Calculated properties

Within r2SCAN, BeNa2B2O5 (C2/c) is found to have a B_0 of 64 GPa.